crystal & symmetry & theory & result \\
\hline
AgCu8 & I4/mmm & r2SCAN & ρ 9.351 g/cc; average nearest-neighbor distance 2.526 Å; unit-cell parameter a 2.612 Å; c-axis length 32.07 Å; shortest Ag nearest-neighbor distance 2.612 Å \\
SrSiNbVO8 & P3 & PBEsol & ρ 3.872 g/cc; average nearest-neighbor distance 1.803 Å; unit-cell parameter a 5.430 Å; c-axis length 6.510 Å; avg. NN distance at the Nb site (4 neighbors) 1.823 Å \\
ZrNbSe2Te2 & P-3m1 & r2SCAN+rVV10 & ρ 6.337 g/cc; average nearest-neighbor distance 2.758 Å; unit-cell parameter a 3.717 Å; c-axis length 13.08 Å; avg. NN distance at the Nb site (6 neighbors) 2.648 Å \\
V5P6 & Cmmm & r2SCAN & ρ 5.029 g/cc; average nearest-neighbor distance 2.262 Å; unit-cell parameter a 4.183 Å; unit-cell edge length b 22.17 Å; c-axis length 3.138 Å; avg. 1NN shell distance (P site) 2.254 Å \\
Sc2InTe & R-3m & r2SCAN & ρ 5.463 g/cc; average nearest-neighbor distance 2.940 Å; unit-cell parameter a 3.930 Å; c-axis length 22.66 Å; avg. NN distance at the Te site (6 neighbors) 2.927 Å \\
V2WFe & Fm-3m & r2SCAN & ρ 10.91 g/cc; average nearest-neighbor distance 2.565 Å; unit-cell parameter a 5.924 Å; avg. NN distance at the W site (8 neighbors) 2.565 Å \\
Pd2Rh2Cu & Cmcm & r2SCAN & ρ 11.62 g/cc; average nearest-neighbor distance 2.640 Å; unit-cell parameter a 3.835 Å; unit-cell edge length b 18.64 Å; c-axis length 3.854 Å; avg. NN distance at the Rh site (12 neighbors) 2.702 Å \\
Y4AsN2Se & P2/m & r2SCAN & ρ 5.870 g/cc; average nearest-neighbor distance 2.592 Å; unit-cell parameter a 6.443 Å; unit-cell edge length b 3.715 Å; c-axis length 6.704 Å; conventional unit-cell parameter β 108.6 deg \\
ordered In0.5Ga0.5S & P3m1 & HSE06+D3 & ρ 4.251 g/cc; average nearest-neighbor distance 2.425 Å; unit-cell parameter a 3.716 Å; c-axis length 16.25 Å; avg. NN distance at the S site (3 neighbors) 2.425 Å \\
Ga3BPAs2Sb & P1 & HSE06 & ρ 5.209 g/cc; average nearest-neighbor distance 2.219 Å; unit-cell parameter a 5.515 Å; unit-cell edge length b 5.520 Å; c-axis length 6.693 Å; avg. NN distance at the B site (4 neighbors) 2.136 Å \\
TiPt2Al5 & P2/m & r2SCAN & ρ 7.889 g/cc; average nearest-neighbor distance 2.742 Å; unit-cell parameter a 4.740 Å; unit-cell edge length b 5.667 Å; c-axis length 4.762 Å; conventional unit-cell parameter β 109.5 deg \\
AuHgS & Cmcm & PBEsol & ρ 9.772 g/cc; average nearest-neighbor distance 2.415 Å; unit-cell parameter a 4.172 Å; unit-cell edge length b 10.60 Å; c-axis length 6.602 Å; avg. NN distance at the Hg site (3 neighbors) 2.776 Å \\